According to r2SCAN+U, Li₃Mn₃Ti₂O₁₀ in P-1 (remark: the crystal is unstable) has an energy cost of O₂ loss of -2.91 eV per molecule.
According to r2SCAN+rVV10, RbSnTe₃ in P-1 has a V/N of 40.0 Å3/atom.
At the r2SCAN level, LaRhSb in Pnma shows a shear modulus of 38 GPa and a Young's modulus E of 101 GPa.
According to r2SCAN, Sc₅Sb₄Se in R-3m has an E_form of -1.25 eV per atom.
According to r2SCAN+U, GeMoO₂ in P2/c has a maximum magnetic moment on an individual atom of 1.68 μ_B, a magnetisation μ0M of 0.00 T, a Fermi-level spin polarization magnitude of 0.00 % and a min(E_non-FM) − EFM of -146 meV per magnetic atom.
According to r2SCAN, Ca₃Y₄S₈ in C2/m has a magnetic moment per atom of 0.00 μB/atom.
According to PBEsol, ZrFeP in Pnma has a D_calc of 7.27 g cm⁻³, an energy above the convex hull of competing phases of -138 meV per atom and a density of states at the Fermi level of 0.77 per eV per atom.
At the HSE06 level, Ge₃SiTe₄ in Pmn2₁ shows a calculated smallest valence-to-conduction band separation at the same k-point of 0.48 eV.
At the r2SCAN level, ErYAl in Pnma shows a bulk modulus K of 59 GPa.
According to HSE06, defect chalcopyrite zinc indium selenide has a magnetic moment per atom of 0.00 μB/atom.
At the HSE06 level, Dion–Jacobson layered perovskite rubidium calcium tantalate shows an E_form of -2.97 eV per atom.
At the HSE06 level, YBiS₃ in P2₁/m shows a calculated smallest valence-to-conduction band separation at the same k-point of 2.36 eV and a calculated E_gap with SO coupling of 1.53 eV.
At the r2SCAN level, an oxygen interstitial defect in cobalt monoboride in Pnma shows a single-atom oxygen binding energy in the host of -2.97 eV, a lattice volume expansion due to a single oxygen interstitial of 12.3 Å³ and a difference in total cell magnetic moment (with minus without one interstitial O atom) of 0.51 μ_B.
At the r2SCAN level, a (111) slab of tantalum diphosphide in C2/m shows a workfunction of 4.85 eV.
According to r2SCAN+rVV10, Pb₂CdTeO₆ in C2/c has an E_form of -1.34 eV per atom.
According to HSE06, ZnInAsSe in Pmn21 has a calculated smallest valence-to-conduction band separation at the same k-point of 1.09 eV.
According to r2SCAN, Cs2Sr3Cl8 in C2/m has an ε∞ of 2.28.
At the HSE06 with spin-orbit coupling level, Cu2CdSnSe3S in Cm shows a calculated band gap of 0.68 eV.
At the r2SCAN+rVV10 level, BaZn₅ in Cmcm shows a bulk modulus K of 61 GPa.
At the r2SCAN+rVV10, against HSE06's band edges level, Bi on Pt's site in PbPtBr6 in C2/c shows a donor level below the CBM of 1.93 eV, an acceptor charge transition level referenced to the VBM of 0.95 eV and an ionization energy of the deepest defect level, measured from the nearer band edge of 0.95 eV.
At the r2SCAN level, scandium disilicide in I4₁/amd shows an E_form of -0.50 eV per atom.
According to r2SCAN, a (12-32) slab of Fe₈Ga in R-3 has a surface formation energy of 2.38 J/m².
At the r2SCAN level, a carbon interstitial defect in CaGd₄O₇ in P-1 (remark: with one O atom pushed out of its site) shows a single-atom carbon binding energy in the host of -4.27 eV and a lattice volume expansion due to a single carbon interstitial of 6.9 Å³.
At the r2SCAN+rVV10 level, SrTe₂ in I4/mcm shows a magnetic moment per atom of 0.00 μB/atom.